Calculated properties

W (Im-3m), vacancy-mediated jump of one Re solute atom into an adjacent vacant W site, 2.74 Å jump with fractional vector 0.5, 0.5, 0.5 by r2SCAN + a wind-force scattering model (remark: this method missed its lab check; the calculated sign isn't robust; its sign is often wrong in transition metals) => electron-wind coefficient K, the wind's effective charge times the resistivity (negative if pushed along the electron flow) (current along the jump) -39 μΩ cm
Ag (Fm-3m), vacancy-mediated jump of one Nb solute atom into an adjacent vacant Ag site, 2.9 Å jump with fractional vector 0, 0.5, 0.5 by PBEsol + a wind-force scattering model (remark: the same calculation in r2SCAN missed its lab check; not relaxed in its magnetic state) => electron-wind coefficient K, the wind's effective charge times the resistivity (negative if pushed along the electron flow) (current along the jump) -954 μΩ cm
Ta (Im-3m), vacancy-mediated jump of one Ag solute atom into an adjacent vacant Ta site, 2.86 Å jump with fractional vector 0.5, 0.5, 0.5 by r2SCAN + a wind-force scattering model (remark: this method missed its lab check; the calculated sign isn't robust; its sign is often wrong in transition metals) => electron-wind coefficient K, the wind's effective charge times the resistivity (negative if pushed along the electron flow) (current along the jump) 36 μΩ cm
Ru<sub>2</sub>Al<sub>3</sub> (I4/mmm), hop of a host Al atom into an adjacent Al vacancy, 2.77 Å jump with fractional vector 0, 0, -0.19, from the 2a Al site to the 4e Al site by PBEsol + a wind-force scattering model (remark: the same calculation in r2SCAN missed its lab check; its sign is often wrong in transition metals) => electron-wind coefficient K, the wind's effective charge times the resistivity (negative if pushed along the electron flow) (current along the jump) -81 μΩ cm
Ru2Si (Pnma), jump of one host Si atom into a neighboring Si vacancy, 3.25 Å jump with fractional vector 0.4, -0.5, 0.2 by r2SCAN + a wind-force scattering model (remark: this method missed its lab check; its sign is often wrong in transition metals) => electron-wind coefficient K, the wind's effective charge times the resistivity (negative if pushed along the electron flow) (current along the jump) 151 μΩ cm, electron-wind coefficient K, the wind's effective charge times the resistivity (negative if pushed along the electron flow) (current along a) 154 μΩ cm, electron-wind coefficient K, the wind's effective charge times the resistivity (negative if pushed along the electron flow) (current along b) 106 μΩ cm, electron-wind coefficient K, the wind's effective charge times the resistivity (negative if pushed along the electron flow) (current along c) 231 μΩ cm
Mo (Im-3m), vacancy-mediated jump of one Ga solute atom into an adjacent vacant Mo site, 2.73 Å jump with fractional vector 0.5, 0.5, 0.5 by RPBE + a wind-force scattering model (remark: the same calculation in r2SCAN missed its lab check; its sign is often wrong in transition metals) => electron-wind coefficient K, the wind's effective charge times the resistivity (negative if pushed along the electron flow) (current along the jump) 40 μΩ cm
Nb (Im-3m), vacancy-mediated jump of one Hf solute atom into an adjacent vacant Nb site, 2.86 Å jump with fractional vector 0.5, 0.5, 0.5 by LAK + a wind-force scattering model (remark: the same calculation in r2SCAN missed its lab check; its sign is often wrong in transition metals) => electron-wind coefficient K, the wind's effective charge times the resistivity (negative if pushed along the electron flow) (current along the jump) 81 μΩ cm
W<sub>5</sub>Si<sub>3</sub> (I4/mcm), hop of a host W atom into an adjacent W vacancy, 3.02 Å jump with fractional vector 0.08, 0.28, -0.25, from the 16k W site to the 4b W site by r2SCAN + a wind-force scattering model (remark: this method missed its lab check; its sign is often wrong in transition metals) => electron-wind coefficient K, the wind's effective charge times the resistivity (negative if pushed along the electron flow) (current along the jump) -98 μΩ cm, electron-wind coefficient K, the wind's effective charge times the resistivity (negative if pushed along the electron flow) (current along c) 6 μΩ cm, electron-wind coefficient K, the wind's effective charge times the resistivity (negative if pushed along the electron flow) (current across c) -118 μΩ cm
Al (Fm-3m), vacancy-mediated jump of one Nb solute atom into an adjacent vacant Al site, 2.83 Å jump with fractional vector 0, 0.5, 0.5 by PBEsol + a wind-force scattering model (remark: the same calculation in r2SCAN missed its lab check) => electron-wind coefficient K, the wind's effective charge times the resistivity (negative if pushed along the electron flow) (current along the jump) -1237 μΩ cm
Rh (Fm-3m), vacancy-mediated jump of one In solute atom into an adjacent vacant Rh site, 2.69 Å jump with fractional vector 0, 0.5, 0.5 by r2SCAN + a wind-force scattering model (remark: this method missed its lab check; its sign is often wrong in transition metals) => electron-wind coefficient K, the wind's effective charge times the resistivity (negative if pushed along the electron flow) (current along the jump) 45 μΩ cm
Cu2Al3 (P-3m1), jump of one host Cu atom into a neighboring Cu vacancy, 2.85 Å jump with fractional vector 0.33, 0.67, 0.32 by RPBE + a wind-force scattering model (remark: the same calculation in r2SCAN missed its lab check; another atom leaves its site on the way; the jump passes through an intermediate minimum) => electron-wind coefficient K, the wind's effective charge times the resistivity (negative if pushed along the electron flow) (current along the jump) -118 μΩ cm
CuAl<sub>2</sub> (I4/mcm), hop of a host Cu atom into an adjacent Cu vacancy, 4.24 Å jump with fractional vector -0.5, -0.5, 0 by RPBE + a wind-force scattering model (remark: the same calculation in r2SCAN missed its lab check; the jump passes through an intermediate minimum) => electron-wind coefficient K, the wind's effective charge times the resistivity (negative if pushed along the electron flow) (current along the jump) -99 μΩ cm